Computed values

Ba2HgAsBi in Cmc21, (100)-oriented surface, film thickness 7.2 Å by PET-OMat-S (machine-learned potential) => surface energy 0.43 J/m2